First-principles data

crystal & symmetry & case & theory & remark & result \\
\hline
TaSi2 & P6222, no. 180 & magnesium atom occupying a tantalum lattice site, rich limits from the elemental reference phases or the onset of spontaneous vacancy formation, neglecting secondary compound phases & r²SCAN & not checked against measurements & solution energy of Mg under Ta-rich conditions, relative to bulk Mg 2.79 eV; solution energy of Mg under Si-rich conditions, relative to bulk Mg 1.41 eV \\
amorphous InGaZnO_x (In/Ga/Zn molar ratio 5/1/6) & - & O atom (bonded to 1 In, 1 Ga and 1 Zn; 3.81 Å from the defect) at an O vacancy holding one H (charge -1; as H on metal; the missing O was bonded to 1 In, 1 Ga and 1 Zn; nearest metals Ga at 1.6 Å, In at 2.2 Å, Zn at 2.9 Å, In at 3.3 Å and In at 3.5 Å) & r²SCAN & such values missed their lab check; a learned potential made the glass; it may ionize in a larger cell; metals trap two of the electrons, and in HSE06 such forms are almost never as stable as charge +1 & ¹⁷O quadrupolar coupling constant C_Q -4.43 MHz; EFG asymmetry parameter η 0.58 \\
W(C5H5)(CO)3H(s) & - & molecular crystal, space group P21/c, Z = 4 in the primitive cell & rev-vdW-DF2 & - & average tungsten–carbon bond length 2.215 Å; minimum intermolecular O–H distance 2.43 Å; minimum intermolecular O–C distance 3.02 Å; shortest intermolecular H···H distance 2.31 Å; minimum intermolecular W–O distance 3.94 Å \\
an isolated pair of neutral Kr and Re atoms & - & lowest electronic state found, relative to the separate atoms & scalar-relativistic Hartree-Fock & not checked against measurements & interaction energy ΔE_int at 0.8 Å 572.4 eV; interaction energy ΔE_int at 0.9 Å 359.3 eV; interaction energy ΔE_int at 1 Å 230.7 eV \\
TiSi2 & Fddd, no. 70 & free-standing [010] NW (diameter 0.44 nm), a < b < c setting, 9 atoms per wire unit cell, composition Ti3Si6 & PBEsol on rescaled r2SCAN geometries & this method missed its lab check on elements' work functions; partly reconstructed from the ideal cut; counted from a Fermi level inside its gap & work function 4.33 eV \\
MoP & P-6m2, no. 187 & free-standing [0001] NW (diameter 1.56 nm), modeled as a periodic Mo21P21 cell of 42 atoms & RPBE on rescaled r2SCAN geometries & functionals differ widely on its moments; its moments gain little, and may vanish with more k-points & density of states at the Fermi level 0.718 states/(eV atom) \\
GaAs & F-43m, no. 216 & Zn_Ga at the (111) intrinsic stacking fault, net charge -1 e & PBEsol on r2SCAN geometries & not checked against measurements & dopant segregation energy at the site closest to the fault plane, taken from the side of the polar fault with the lower dopant energy, negative values meaning segregation is favored 0.017 eV; minimum segregation energy over sites near the planar fault, for the side of the polar fault on which the defect has the lower energy, negative if bound to the fault 0.006 eV \\
Si & - & antimony substitutional adjacent to carbon in an interstitial position, charge 0, spin 1/2, about Cs symmetry, nucleus: Sb with 4 Si at 2.57 to 2.67 Å, part of the defect, 3.29 Å from the atom with the most spin & PBEsol on HSE06 geometries & the isotropic part lacks core polarization; in a test radical the isotropic part was over 25% off the all-electron value & isotropic part of the ¹²¹Sb hyperfine tensor 466 MHz; ¹²¹Sb dipolar hyperfine coupling T (A∥ = a_iso + 2T) -10.8 MHz \\
SiC & F-43m, no. 216 & S_C at the (111) intrinsic stacking fault, net charge 0 e & r2SCAN (VASP) & the charge may not stay on the guest & Bader charge on S at the site closest to the fault plane -1.6 e; minimum S–Si separation for the site nearest the fault plane 2.180 Å; off-site shift Δr(S) at the site closest to the fault 0.03 Å; net atomic charge of S from Bader analysis, far from the fault -1.6 e; shortest S–Si bond length far from the fault 2.188 Å; off-site shift Δr(S) at a site remote from the fault 0.00 Å \\
GaN & - & manganese atom occupying a gallium lattice site adjacent to a gallium vacancy, spin-polarized, total moment 4 μB at charge state +1 and 5 μB at charge state 0 & HISS & a lower electronic state was found; the spin is unsure; such values missed their lab check & ΔE_rel at q = +1, initial geometry q = 0 0.63 eV; Huang–Rhys factor on the q = +1 potential energy surface, starting from the q = 0 structure 11; effective vibrational energy ħΩ of the charge +1 state along the +1/0 configuration coordinate 51 meV; ΔE_rel at q = 0, initial geometry q = +1 0.91 eV; Huang–Rhys factor on the q = 0 potential energy surface, starting from the q = +1 structure 17; effective vibrational energy ħΩ of the charge 0 state along the +1/0 configuration coordinate 51 meV \\
ruthenium in place of an tantalum atom in amorphous Cu50Ta50 & - & site-averaged & RPBE on r2SCAN geometries & not checked against measurements; a learned potential made the glass; only 2 sites gave a value & substitutional formation energy referenced to bulk Ru and bulk Ta -0.47 eV \\
NiAl & Pm-3m, no. 221 & free-standing (110) slab, 0.2 nm thick,, thickness 1 ML, temperature 300 K, current direction [001] & RPBE on rescaled r2SCAN geometries & not checked against measurements & ballistic electrical conductance per unit width with a rigid -0.2 eV shift of the Fermi level 3.06 G₀/nm; ballistic electrical conductance per unit width with a rigid -0.1 eV shift of the Fermi level 2.39 G₀/nm; ballistic electrical conductance per unit width with a rigid +0.1 eV shift of the Fermi level 2.24 G₀/nm; ballistic electrical conductance per unit width with a rigid +0.2 eV shift of the Fermi level 2.32 G₀/nm \\
amorphous Al2O3 with 7.2×10¹⁴ OH/cm² & - & reaction MoCl5 → MoCl4* + Cl* at a full inhibitor layer of iodoethane (bound by EtI + H* → C2H5* + HI; 4.5 per nm²), less one molecule per cell,, surface cell area 1.11 nm² & r2SCAN+rVV10 & an unconfirmed saddle; one patch of a glass that a learned potential made; the slab has a lower form & QTAIM charge of the reacting Al atom at the transition state 2.58 e; QTAIM charge of the reacting O atom at the transition state -1.41 e; QTAIM charge of the reacting Mo atom at the transition state 2.09 e; QTAIM charge of the reacting Cl atom at the transition state -0.38 e \\
process GeH(NH2)(g) + e⁻ → Ge(NH2)(g) + H⁺(g) + 2e⁻ & - & - & r2SCAN-D4//ωB97X-D3(BJ) & not checked against measurements & thermochemical reaction threshold ΔE(0 K) 16.46 eV \\
the gas-phase dissociative electron attachment e⁻ + ZnMeBr → ZnMe⁻ + Br & - & - & ωB97M-V//ωB97X-D3(BJ) & not checked against measurements & thermochemical reaction threshold ΔE(0 K) 3.26 eV \\
bare W(110) vs. amorphous Si3N4, NH2 and NH densities 4.3 and 4.3 nm⁻² & - & initial uptake of dichlorobis(cyclopentadienyl)hafnium after the inhibitor bis(dimethylamino)dimethylsilane (100 Pa; a layer with a one-molecule gap in each cell wherever it stays), at 10 Pa precursor & transition-state theory on rev-vdW-DF2//r2SCAN+rVV10 (no better than guessing on published processes) & this method missed its lab check on sticking probabilities; first steps on ideal surfaces, not a film's selectivity; one patch of a glass that a learned potential made; the reference surface relaxed to a lower form; the slab has a lower form; this approach missed its lab check on selectivity; uptake on W(110) may be too high & log10(R_W(110)/R_Si3N4) for uptake at 150 °C 8.1 \\
wurtzite Ga0.67Sc0.33N(0001) film sandwiched between N-terminated TaN(111) electrodes under short-circuit conditions & - & single-domain film of 8 cation layers, zigzag-chain ordering of the minority cation, abrupt interfaces, rocksalt TaN coherently strained to the film & RPBE on r2SCAN+rVV10 geometries & the same calculation in r2SCAN+rVV10 missed its lab check; the electrode is strained by up to 6.5%; an electrode reconstructed; includes any change in the interface's bonding & electron barrier with polarization pointing away from the electrode minus that with it pointing toward the electrode 0.32 eV \\
an O vacancy near the interface of amorphous SiO2 on amorphous InGaZnO4 (model 2) & - & 3.4 Å into the amorphous InGaZnO4 from interface 2, total charge +1, reaction: H in the O vacancy → the vacancy + H on a nearby anion & HSE06 + transition-state theory with a kT/h prefactor & one path at one site in one model; an end point may not be fully relaxed; not checked against measurements & lg(kf/s⁻¹), ZPE-corrected, at 125 °C -4.0; lg(kf/s⁻¹), ZPE-corrected, at 400 °C 3.2; log10 of the reverse-reaction rate per second with zero-point vibrational energy correction, 125 °C -1.6; log10 of the reverse-reaction rate per second with zero-point vibrational energy correction, 400 °C 4.6 \\
initially bare monoclinic HfO2(-111), after replacing 3.1 O per nm² by 2 F each & - & reaction O(surface) + 2 HF(g) → 2 F(surface) + H2O(g), 1.31 nm² cell & r2SCAN+rVV10 & not checked against measurements & integral reaction energy at this coverage, averaged from zero coverage -2.39 eV; mean ΔE_rxn from 1.5 nm⁻² up to this coverage -2.16 eV \\
Si-terminated IrSi(011) surface with one Si atom at 2.7 Å depth replaced by Mg & - & crystal axes b, a, c in order of increasing length & rev-vdW-DF2 & this method missed its lab check on pure metals & E_f(Mg_Si) with respect to solid Mg and Si 1.19 eV \\
the gas-phase dissociation AlH(AsH3)⁺ → Al(AsH3) + H⁺ & - & - & ωB97M-V//ωB97X-D3(BJ) & not checked against measurements & E_diss at 0 K 9.44 eV \\
In2O3 (Ia-3) at a substitutional F doping level of 1.9×10²¹/cm³ (4.17% of O positions) & - & neutral dopants on a regular lattice, r2SCAN cell of the dopant-free crystal, SOC off & r²SCAN & not checked against measurements & dopant-induced VB edge shift (host-core reference) -0.050 eV; remaining spectral weight at the top of the valence band 96 %; projection of the VBM state onto F 0.1 %; CBM energy of the doped crystal relative to the pristine CBM, after alignment at the host cores -0.137 eV; CBM spectral weight 99 %; percentage contribution of fluorine to the conduction band minimum (CBM) 0.7 % \\
aqueous-phase Zn–O bond scission by H3PO4 in the Zn(OH)(H2O)2–OZn(OH)(H2O)2 cluster model of In-, Ga-, Zn- or Sn-based oxides (IGZO, ITO, etc.) & - & 3 additional explicit waters, etchant concentration 1 mol/L, via initial coordination of the entering group to the metal & PBE0-D3(BJ)/SMD//B3LYP-D4 & this method missed its lab check; the change with temperature is unreliable; the metal has fewer neighbors than in many solids, so may react far more easily than its film; the metal may hold too few waters; ωB97M-V's barriers on metals are below measured ones; forms with a further bridge, which can be much lower, were left out & decadic logarithm of the Eyring–Polanyi rate per bond in s⁻¹ at 80 °C with etchant at 1 mol dm⁻³ 9.6; decadic logarithm of the Eyring–Polanyi rate per bond in s⁻¹ at 160 °C with etchant at 1 mol dm⁻³ 10.2 \\
bare (101) surface of anatase TiO2 & - & reaction MoO2Cl2 → MoO2Cl* + Cl* (dissociative adsorption), 1.16 nm² supercell & ωB97M-V//r2SCAN+rVV10 & not checked against measurements & adsorption energy before reaction, E(adsorbed) − E(separated) -1.53 eV; reaction energy relative to the separated reactants -1.73 eV \\
anatase TiO2 with 2 Gd for Ti and 1 O vacancy in 8 formula units & - & lowest arrangement found, stress-free, space group P1 & r2SCAN+rVV10 & not checked against measurements; the anatase cell is probably only metastable; the anatase cell is partly reconstructed & mean bond distance around Ti 1.889 Å; shortest Ti bond length 1.778 Å; Ti-site ECoN 4.7; maximum displacement d_max of Ti from its ideal site 1.20 Å; mean bond distance around Gd 2.356 Å; shortest Gd bond length 2.262 Å \\
one Mo atom on free-standing monolayer 1H-WSe2 with two neighbouring Se vacancies in the upper face & - & - & r2SCAN+rVV10 & this method missed its lab check & binding energy at the global-minimum site with respect to the free atom, positive if bound 4.13 eV; adsorption energy at the most stable site relative to bulk Mo, negative if more stable than the bulk 1.86 eV; energy at the global minimum site vs. adatom on the pristine sheet -3.41 eV \\
two-atom system of uncharged Al and Cl in free space & - & lowest state found, head-on (180° c.m. scattering), c.m. energies & scalar-relativistic PBE0 & not checked against measurements & minimum internuclear distance at a collision energy of 1000 eV 0.413 Å; minimum internuclear distance at a collision energy of 3000 eV 0.2491 Å \\
gaseous AlFCl2 & - & name: dichlorofluoroaluminium & binary-encounter-Bethe (BEB) theory on Hartree-Fock orbitals with an ωB97M-V threshold & not checked against measurements & electron-impact total ionization cross section (TICS) at 200 eV 7.02 Å²; electron-impact total ionization cross section (TICS) at 500 eV 4.16 Å²; electron-impact total ionization cross section (TICS) at 1000 eV 2.53 Å² \\
silanol-terminated SiO2(101) in the α-cristobalite structure, αOH = 4.9 OH/nm² (single silanols only) & - & reaction O-AlMe(OiPr)* + H2O + H2O → O-Al(OH)(OiPr)* + CH4 + H2O (co-reactant's ligand exchange; following O-H* + AlMe2(OiPr) → O-AlMe(OiPr)* + CH4; the grafted Al is bonded to one O and one OH of the surface), 1.63 nm² supercell & r2SCAN+rVV10 & this method missed its lab check on barriers & energy barrier measured from the adsorbed state 1.11 eV; ΔE‡ measured from the infinitely separated reactants -0.55 eV; ΔE‡_rev (adsorbed products) 1.62 eV \\
Te adatom on a freestanding 2H-WTe2 monolayer & - & - & HSE06 & - & q at EF = E_VBM + Eg/2 0.00 e; lone stable charge state 0.00 e \\
clean Mo(110) & - & bis(tert-butylimido)bis(dimethylamido)molybdenum adsorbed on a full inhibitor layer of acetic acid (bound by AcOH → C2H3O* + O* + ½ H2; 3.9 per nm²), surface cell area 1.54 nm² & rev-vdW-DF2//r2SCAN+rVV10 & not checked against measurements & ΔE_ads for the molecularly adsorbed state (negative = stable) -0.83 eV \\
a Si dangling bond (backed by three O) near the interface of SiO2 on Si(001) (model 2) & - & 2.6 Å into the amorphous SiO2 from interface 1, total charge 0, reaction: among the atoms of Si• + HCl, a step that breaks H-Cl and Si-H and forms Si-H and Si-Cl & RPBE & one path at one site in one model; not checked against measurements & EFS − EIS 0.98 eV \\